Crystal, Space group, Case, Method, Remark, Result, experiment
tetragonal TaSbO5, #107, at 2.5 GPa, DFT (PBEsol), -, volume 18 Å³/atom, -
ZrNb5N6, P-6m2, -, DFT (r2SCAN), -, density of states within about 0.4 eV of the Fermi level 0.236 states/eV per atom, -
rhombohedral ordered NaTa0.5Nb0.5O3, #146, -2% biaxial strain in the (0001) plane, SevenNet-l3i5 (machine-learned potential), -, volume 13 Å³/atom, -
trigonal Pt3ZrSe5Te3, #156, -, rev-vdW-DF2, -, energy of formation -0.6 eV/atom, -
Ge3Si, P3m1, -1% uniaxial strain along [0001], GFN1-xTB (tight binding), -, "energy relative to the unstrained cell 0.926 meV/atom; uniaxial stress, positive in tension -1.243 GPa", -
orthorhombic RuB2, -, +1.6% biaxial strain in the (001) plane, MACE-MPA-0 (machine-learned potential), without LO-TO splitting, top optical phonon 629 cm-1, -
cassiterite (SnO2), -, -, GW (G0W0@PBE), -, theoretical band gap 2.4 eV, band gap = 3.5 eV (n-type electrode)
hexagonal ReTi2WS8, #187, +1.6% biaxial strain in the (0001) plane, DFT (r2SCAN), -, largest spin moment on one atom 0.562 μB, -